{"formula": "a-TiO2 with a surface OH coverage of 4.1 per nm²", "case": "reaction O-[C3H9Si]* + MoCl5 → O-MoCl4* + [C3H9Si]Cl at a full inhibitor layer of (dimethylamino)trimethylsilane (bound by SiMe3(NMe2) + H* → SiC3H9* + C2H7N; 3.4 per nm²), 1.46 nm² periodic slab, gas held at 10 Pa", "xc": "transition-state theory on r²SCAN+rVV10", "remark": "not checked against measurements; a surface atom is drawn up, over an unknown barrier; an unconfirmed saddle; one patch of a glass that a learned potential made; other bonds change too; with estimated vibrations", "log10(r_net / s⁻¹) per site at 250 °C, competing reactions neglected": -5.0, "log10(r_net / s⁻¹) per site at 400 °C, competing reactions neglected": -4.2, "log10(r_net / s⁻¹) per site at 550 °C, competing reactions neglected": -3.6}
{"formula": "a-HfO2 with a surface OH coverage of 6.7 per nm²", "case": "reaction O-H* + Hf(MeCp)2Me(OMe) → O-Hf(MeCp)2Me* + MeOH (Hf(MeCp)2Me(OMe) = methoxo(methyl)bis(methylcyclopentadienyl)hafnium) at a full inhibitor layer of acetic acid (bound by AcOH + OH* → C2H3O2* + H2O; 6.7 per nm²), less one molecule per cell,, 1.19 nm² periodic slab, gas held at 10 Pa", "xc": "transition-state theory on HSE06-D3(BJ)//r²SCAN+rVV10", "remark": "not checked against measurements; a surface atom is drawn up, over an unknown barrier; an unconfirmed saddle; one patch of a glass that a learned potential made; other bonds change too; with estimated vibrations", "log10(r_net / s⁻¹) per site at 150 °C, competing reactions neglected": -13.9, "log10(r_net / s⁻¹) per site at 250 °C, competing reactions neglected": -12.0, "log10(r_net / s⁻¹) per site at 350 °C, competing reactions neglected": -10.7}
{"formula": "amorphous SiO2 with 4.1 OH per nm²", "case": "reaction O-[C6H12BO2]* + MoO2Cl2 → O-MoOCl2(O[C6H12BO2])* at a full inhibitor layer of pinacolborane (bound by HBpin + H* → BC6H12O2* + H2; 2.8 per nm²), 1.45 nm² cell, gas at 10 Pa", "xc": "transition-state theory on rev-vdW-DF2//r²SCAN+rVV10", "remark": "not checked against measurements; an unconfirmed saddle; one patch of a glass that a learned potential made; the product can fall back, so it assumes a further step that takes 1 s; the reference layer relaxed to a lower form; the slab has a lower form; with estimated vibrations", "log10(r_net / s⁻¹) per site at 250 °C, competing reactions neglected": -14.3, "log10(r_net / s⁻¹) per site at 400 °C, competing reactions neglected": -14.1, "log10(r_net / s⁻¹) per site at 550 °C, competing reactions neglected": -14.0}
{"formula": "W (110), bare", "case": "reaction HfCl4 → HfCl3* + Cl* at a full inhibitor layer of benzotriazole (bound by benzotriazole → C6H5N3*; 2.0 per nm²), less one molecule per cell,, 1.48 nm² periodic slab, gas held at 10 Pa", "xc": "transition-state theory on optB88-vdW//r²SCAN+rVV10", "remark": "not checked against measurements; the product can fall back, so it assumes a further step that takes 1 s; with estimated vibrations", "log10(r_net / s⁻¹) per site at 150 °C, competing reactions neglected": -5.4, "log10(r_net / s⁻¹) per site at 250 °C, competing reactions neglected": -4.3, "log10(r_net / s⁻¹) per site at 350 °C, competing reactions neglected": -3.5}
{"formula": "Ru (0001), bare", "case": "reaction Ru(chd)(CO)3 → Ru(chd)(CO)2* + CO* (Ru(chd)(CO)3 = tricarbonyl(1,3-cyclohexadiene)ruthenium) at a full inhibitor layer of acetic acid (bound by AcOH → C2H3O2* + ½ H2; 7.6 per nm²), less one molecule per cell,, 1.57 nm² periodic slab, gas held at 10 Pa", "xc": "transition-state theory on optB88-vdW//r²SCAN+rVV10", "remark": "not checked against measurements; from a constrained structure, not a true saddle; the final products' energy is unknown; the inhibitors move aside, over an unknown barrier; with estimated vibrations", "log10(r_net / s⁻¹) per site at 150 °C, competing reactions neglected": -34.8, "log10(r_net / s⁻¹) per site at 250 °C, competing reactions neglected": -28.9, "log10(r_net / s⁻¹) per site at 350 °C, competing reactions neglected": -24.8}
{"formula": "clean TiN (100) facet", "case": "reaction HfCp2Me2 → C12H15Hf* + H* (by C-H scission, with the H going to the surface's N; HfCp2Me2 = bis(cyclopentadienyl)dimethylhafnium), 1.16 nm² periodic slab, gas held at 10 Pa", "xc": "transition-state theory on optB88-vdW//r²SCAN+rVV10", "remark": "r2SCAN+rVV10 missed its lab check on sticking probabilities; the product can fall back, so it assumes a further step that takes 1 s; with estimated vibrations", "log10(r_net / s⁻¹) per site at 150 °C, competing reactions neglected": -12.1, "log10(r_net / s⁻¹) per site at 250 °C, competing reactions neglected": -12.3, "log10(r_net / s⁻¹) per site at 350 °C, competing reactions neglected": -12.4, "log10(r_net / s⁻¹) per site at 450 °C, competing reactions neglected": -12.5}
{"formula": "Cu (111), bare", "case": "reaction C5H4N* + H2 → pyridine + H* at a full inhibitor layer of pyridine (bound by pyridine → C5H4N* + ½ H2; 4.7 per nm²), 1.48 nm² periodic slab, gas held at 10 Pa", "xc": "transition-state theory on rev-vdW-DF2//r²SCAN+rVV10", "remark": "r2SCAN+rVV10 missed its lab check on layers' densities and losses", "log10(r_net / s⁻¹) per site at 150 °C, competing reactions neglected": -6.6, "log10(r_net / s⁻¹) per site at 250 °C, competing reactions neglected": -4.7, "log10(r_net / s⁻¹) per site at 350 °C, competing reactions neglected": -3.5, "log10(r_net / s⁻¹) per site at 450 °C, competing reactions neglected": -2.6}
{"formula": "a-Al2O3 with a surface OH coverage of 7.2 per nm²", "case": "reaction C4H7O2* + H* → C3H8 + CO2* at a full inhibitor layer of butanoic acid (bound by nPrCOOH + OH* → C4H7O2* + H2O; 4.5 per nm²), supercell area of 1.11 nm²", "xc": "transition-state theory on HSE06-D3(BJ)//r²SCAN+rVV10", "remark": "r2SCAN+rVV10 missed its lab check on layers' densities and losses; a product that is written as adsorbed lies loose; one patch of a glass that a learned potential made; other bonds change too; the loss may only thin the layer; the slab has a lower form; with estimated vibrations", "log10(r_net / s⁻¹) per site at 150 °C, competing reactions neglected": -18.6, "log10(r_net / s⁻¹) per site at 250 °C, competing reactions neglected": -12.5, "log10(r_net / s⁻¹) per site at 350 °C, competing reactions neglected": -8.4, "log10(r_net / s⁻¹) per site at 450 °C, competing reactions neglected": -5.4}
{"formula": "amorphous Si3N4 with 4.3 NH2 and 4.3 NH per nm²", "case": "reaction Mo(MeCp)(CO)2(NO) → Mo(MeCp)(CO)(NO)* + CO (Mo(MeCp)(CO)2(NO) = dicarbonyl(methylcyclopentadienyl)(nitrosyl)molybdenum) at a full inhibitor layer of acetic acid (bound by AcOH + NH2* → C2H3O2* + NH3; 4.3 per nm²), less one molecule per cell,, 1.16 nm² cell, gas at 10 Pa", "xc": "transition-state theory on rev-vdW-DF2//r²SCAN+rVV10", "remark": "not checked against measurements; its edge-sharing tetrahedra may be unusually reactive; one patch of a glass that a learned potential made; the slab has a lower form; with estimated vibrations", "log10(r_net / s⁻¹) per site at 150 °C, competing reactions neglected": -16.5, "log10(r_net / s⁻¹) per site at 250 °C, competing reactions neglected": -13.7, "log10(r_net / s⁻¹) per site at 350 °C, competing reactions neglected": -11.8}
{"formula": "Mo (110), bare", "case": "reaction Mo(CO)6 → Mo(CO)6* (between the inhibitors) at a full inhibitor layer of trimethylamine (bound by NMe3 → C3H8N* + ½ H2; 3.3 per nm²), 1.54 nm² periodic slab, gas held at 10 Pa", "xc": "transition-state theory on optB88-vdW//r²SCAN+rVV10", "remark": "not checked against measurements; from a constrained structure, not a true saddle; the top may be a constrained point on the way into the layer; with estimated vibrations", "log10(r_net / s⁻¹) per site at 150 °C, competing reactions neglected": 0.2, "log10(r_net / s⁻¹) per site at 250 °C, competing reactions neglected": -0.2, "log10(r_net / s⁻¹) per site at 350 °C, competing reactions neglected": -0.4}